Calculated properties

trigonal CuGaSSe (space group P3m1) was studied in DFT (PBE), where its lowest optical phonon at the zone centre (negative if imaginary) equals 51.32 cm⁻¹.